With r²SCAN, we obtain for substitutional nitrogen on the phosphorus site neighboring substitutional beryllium on the indium site (N_{P}–Be_{In}) in zinc-blende InP (F-43m, No. 216) (charge +2, Cs symmetry, local vibrational mode: the 8th highest of 9 found about its light atoms, in a phonon gap) a squared amplitude of the normalized mass-weighted eigenvector on a P atom 1.62 Å from the defect N of 0.26, a kinetic energy distribution (KED) fraction for the N atom in the defect of 0.18, a kinetic energy distribution (KED) fraction for the Be atom in the defect of 0.10, a fraction of the mode's kinetic energy on a nearby In atom (larger contribution of 2 such atoms) of 0.07, a fraction of the mode's kinetic energy on a nearby In atom (smaller contribution of 2 such atoms) of 0.06 and a fraction of the mode's kinetic energy on a P atom 2.16 Å from the defect's Be atom (larger fraction of 2 such atoms) of 0.06.
With r²SCAN, we obtain for substitutional zinc on the gallium site neighboring substitutional silicon on the gallium site (Zn_{Ga}–Si_{Ga}) in wurtzite GaN (P6_3mc, No. 186) (charge 0, C1 symmetry, local vibrational mode: the 6th highest of 8, in a phonon gap) a kinetic energy distribution (KED) fraction for the Si atom in the defect of 0.42, a fraction of the mode's kinetic energy on one N atom 1.78 Å from the defect Si atom of 0.10, a fraction of the mode's kinetic energy on one N atom 1.74 Å from the defect Si atom of 0.08, a proportion of the vibrational mode's kinetic energy carried by an N neighbour 1.79 Å away from the Si of the defect (greater share of 2 such neighbours) of 0.07, a fraction of the mode's kinetic energy on a nearby Ga atom of 0.06 and a fraction of the mode's kinetic energy on an N atom 1.79 Å from the defect's Si (smaller fraction of 2 such atoms) of 0.05.
Calculations on substitutional boron on the silicon site neighboring substitutional boron on the silicon site (B_{Si}–B_{Si}) in 4H-SiC (P6_3mc, No. 186) (4H polytype, charge -1, C1 symmetry, local vibrational mode: the 2nd highest of 5, mostly of atoms other than the defect's B and B, in a phonon gap) with r²SCAN yield a squared amplitude of the normalized mass-weighted eigenvector on a C atom 1.66 Å from the defect B of 0.35, a squared amplitude of the normalized mass-weighted eigenvector on a C atom 1.75 Å from the defect B of 0.13, a squared amplitude of the normalized mass-weighted eigenvector on a C atom 1.77 Å from the defect B of 0.08, an E_kin(atom)/E_kin(mode) for the defect B closer to its nearest C of 0.03, a squared amplitude of the normalized mass-weighted eigenvector on a C atom 1.81 Å from the defect B of 0.03 and a fractional contribution to the mode's kinetic energy from the defect boron atom whose nearest carbon neighbour is further away of 0.03.
With r²SCAN, we obtain for substitutional nitrogen on the oxygen site neighboring substitutional hafnium on the lanthanum site (N_{O}–Hf_{La}) in A-type La2O3 (charge 0, at a 4-fold site of O, C3v symmetry, local vibrational mode: the 3rd highest of 3, mostly of atoms other than the defect's N, 2-fold degenerate) (remark: may lie within the host's longitudinal optical band) a proportion of the vibrational mode's kinetic energy carried by an O neighbour 2.80 Å away from the N of the defect (greater share of 2 such neighbours) of 0.21, a fraction of the mode's kinetic energy on one O atom 2.81 Å from the defect N atom of 0.21, a fraction of the mode's kinetic energy on an O atom 2.80 Å from the defect's N (smaller fraction of 2 such atoms) of 0.18, a squared amplitude of the normalized mass-weighted eigenvector on a Hf atom 1.96 Å from the defect N of 0.04 and a kinetic energy distribution (KED) fraction for the N atom in the defect of 0.03.